Calculated properties

Fr2Se, slab cut parallel to the (110) plane, thickness ~15 Å, K replacing the outermost Fr atoms / HSE12 / IP 4.27 eV
RbCa2Cl5 [Immm], (100) slab, 4.2 Å thin film / r²SCAN / conduction band minimum below the vacuum level 1.51 eV
beta-Mn-type Mo3Al2C, (001) slab, 6.8 Å thin film / GGA-PBEsol / work function 4.36 eV
Heusler ScPd2In, (110) slab, 9.2 Å thin film / vdW-DF3-opt1 (remark: doubtful: it includes the strain energy of another functional's geometry) / surface energy per unit area 1.38 J/m2
Ni3PtO8 [P-3m1] / rev-vdW-DF2 / formation energy from the elements -0.78 eV atom⁻¹
YbMgSn [P31m], neutral Yb vacancy, 27-atom cell, from the pure elements / HSE06 (remark: doubtful: it includes the strain energy of another functional's geometry) / E_f 2.67 eV
RhAg5Au3 [Imm2] / GGA-PBEsol / formation energy from the elements 0.03 eV atom⁻¹
MgAgZn2 [I-4m2], (100) surface, 8.2 Å film / r2SCAN+D3(BJ) / work function 4.00 eV
Ti2PdS6 [P-1], isolated sheet, 3 layers thick / HSE06+D3 / calculated minimum direct band gap 1.318 eV
SrWO4 [I41/amd] / HSE12s / calculated band gap E_g 6.35 eV
InAgCu6Ni4Sn4 [C2/m] / GGA-PBEsol (remark: doubtful: the cell and its end members may not have kept one structure) / mixing energy relative to AgCu3Ni2Sn2 and InCu3Ni2Sn2 in the R-3m structure 16.95 meV per atom
YMnCrSi2 [I-4m2], neutral carbon in an interstitial position, relative to the pure elements, supercell of 25 atoms / GGA-PBEsol / E_f 0.14 eV
MgZrPd2, (110) film, about 9 Å thick, with Sn for the outermost Mg / r²SCAN (remark: doubtful) / DOS within ~0.2 eV of E_F 0.628 states/eV per atom
KLiMnCl6 [P312], (11-20) slab, 12.5 Å thin film / HSE06 (remark: doubtful: the cell's symmetry or starting geometry may have kept it from a lower structure) / IP 7.52 eV
Cd2Sn2PAs3 [C2], gallium dopant on a cadmium site, site fraction 1/8 / HSE06 / calculated largest energy gap near the Fermi level 0.235 eV / calculated highest occupied to lowest unoccupied eigenvalue gap 0.000 eV
Ti5Te4 [I4/m], (101) slab, 10.3 Å thin film / HSE06 (remark: doubtful: it includes the strain energy of another functional's geometry) / surface energy per unit area 1.14 J/m2